First-principles data

## Fe (110)/BaWO4 (001) interface
r²SCAN+rVV10 with HSE06 band edges results
Schottky barrier height for electrons: 1.74 eV

## Fm-3m Pt(111) on P63/mmc Al5C3N(0001)
r²SCAN+rVV10 with HSE06 band edges results
remark: this method failed a lab check: a barrier's change between two metals on one substrate
Schottky barrier height for electrons: 1.10 eV
Schottky barrier height for holes: 1.20 eV

## α-Al (100) contact to cubic BaS (100)
r²SCAN+rVV10 with HSE06 band edges results
remark: this method failed a lab check: a barrier's change between two metals on one substrate
Schottky barrier height for electrons: 0.483 eV
Schottky barrier height for holes: 2.58 eV

## monolayer WSSe (S side down)/VTe2 interface
r²SCAN+rVV10 with HSE06 band edges results
remark: this method failed a lab check: a barrier's change between two contacts, against spectra
Schottky barrier height for electrons: 0.850 eV
Schottky barrier height for holes: 1.08 eV

## face-centered cubic Pd (111) contact to monoclinic Ta2O5 (100)
r²SCAN+rVV10 with HSE06 band edges results
remark: this method failed a lab check: a barrier's change between two metals on one substrate
Schottky barrier height for electrons: 1.00 eV
Schottky barrier height for holes: 3.68 eV

## Sb (0001)/SnO (001) interface
r²SCAN+rVV10 with HSE06 band edges results
Schottky barrier height for electrons: -0.101 eV

## orthorhombic BaAg2 (011) contact to orthorhombic LaGaO3 (100)
r²SCAN+rVV10 with HSE06 band edges results
remark: this method failed a lab check: a barrier's change between two metals on one substrate
Schottky barrier height for electrons: 1.70 eV
Schottky barrier height for holes: 3.80 eV

## Im-3m Nb(110) on Ia-3 Lu2O3(110)
r²SCAN+rVV10 with HSE06 band edges results
remark: this method failed a lab check: a barrier's change between two metals on one substrate
Schottky barrier height for electrons: 1.42 eV
Schottky barrier height for holes: 4.30 eV

## Ti (0001)/CaF2 (111) interface
r²SCAN+rVV10 with HSE06 band edges results
Schottky barrier height for electrons: 2.46 eV

## hexagonal Tc (0001) contact to monoclinic Al2Ge2O7 (110), coincidence cell 2
r²SCAN+rVV10 with HSE06 band edges results
remark: this method failed a lab check: a barrier's change between two metals on one substrate
Schottky barrier height for electrons: 1.30 eV
Schottky barrier height for holes: 4.36 eV

## Cmcm Pd3Te2(010) on C2/c Lu2SiO5(11-1)
r²SCAN+rVV10 with HSE06 band edges results
remark: this method failed a lab check: a barrier's change between two metals on one substrate
Schottky barrier height for electrons: 3.09 eV
Schottky barrier height for holes: 3.43 eV

## α-Al (100) contact to B1 NaI (100)
r²SCAN+rVV10 with HSE06 band edges results
remark: this method failed a lab check: a barrier's change between two metals on one substrate
Schottky barrier height for electrons: 2.37 eV
Schottky barrier height for holes: 2.10 eV

## EuSi2/Si (110) Schottky contact
r²SCAN with HSE06 band edges results
Schottky barrier height for electrons: 0.590 eV
Schottky barrier height for holes: 0.529 eV

## tetragonal CuAl2 (211) contact to tetragonal CdZnTe2 (100) [zincblende (110)]
r²SCAN+rVV10 with HSE06 band edges results
remark: this method failed a lab check: a barrier's change between two metals on one substrate
Schottky barrier height for electrons: 0.720 eV
Schottky barrier height for holes: 0.809 eV

## hexagonal Zr (0001) contact to cubic Ca3SnO (110)
r²SCAN+rVV10 with HSE06 band edges results
remark: this method failed a lab check: a barrier's change between two metals on one substrate
Schottky barrier height for electrons: 0.430 eV
Schottky barrier height for holes: -0.189 eV

## cubic HfN (100) contact to cubic perovskite RbCaF3 (100)
r²SCAN+rVV10 with HSE06 band edges results
remark: this method failed a lab check: a barrier's change between two metals on one substrate
Schottky barrier height for electrons: 0.307 eV
Schottky barrier height for holes: 8.41 eV

## Cu3Au-type NbIr3 (110) contact to orthorhombic Ca3GeO (121)
r²SCAN+rVV10 with HSE06 band edges results
remark: this method failed a lab check: a barrier's change between two metals on one substrate
Schottky barrier height for electrons: 0.750 eV
Schottky barrier height for holes: -0.141 eV

## monolayer GaS/MoSi2 (110) interface
r²SCAN+rVV10 with HSE06 band edges results
remark: this method failed a lab check: a barrier's change between two contacts, against spectra
Schottky barrier height for electrons: 0.572 eV
Schottky barrier height for holes: 2.70 eV

## Mo2C/GaP (110) Schottky contact
r²SCAN with HSE06 band edges results
remark: this method failed a lab check: a barrier's change between two contacts on one III–V crystal; this method failed a lab check: a barrier's change between two nitrides or other such compounds on Si or Ge
Schottky barrier height for electrons: 1.13 eV
Schottky barrier height for holes: 1.10 eV

## Fm-3m HfN(100) on P4mm BaTiO3(100)
r²SCAN+rVV10 with HSE06 band edges results
remark: this method failed a lab check: a barrier's change between two metals on one substrate
Schottky barrier height for electrons: -0.00657 eV
Schottky barrier height for holes: 3.29 eV

## hexagonal Hf (10-10) contact to tetragonal Ba2HfS4 (001)
r²SCAN+rVV10 with HSE06 band edges results
remark: this method failed a lab check: a barrier's change between two metals on one substrate
Schottky barrier height for electrons: -0.827 eV
Schottky barrier height for holes: 2.45 eV

## Cu (001)/corundum-structured Al2O3 (0001) interface
r²SCAN+rVV10 with HSE06 band edges results
Schottky barrier height for electrons: 4.88 eV
measured: Cu on Al2O3 (amorphous): Schottky barrier for electrons = 3.6 eV (ALD film on (100) Si, not crystallized, internal photoemission)

## hexagonal TiB2 (10-12) contact to wurtzite-stannite Cu2MgSiS4 (010)
r²SCAN+rVV10 with HSE06 band edges results
remark: this method failed a lab check: a barrier's change between two metals on one substrate
Schottky barrier height for electrons: 1.21 eV
Schottky barrier height for holes: 1.89 eV

## Pm-3m NiAl(110) on Cmc21 Sr2Nb2O7(010)
r²SCAN+rVV10 with HSE06 band edges results
remark: this method failed a lab check: a barrier's change between two metals on one substrate
Schottky barrier height for electrons: -0.0705 eV
Schottky barrier height for holes: 4.12 eV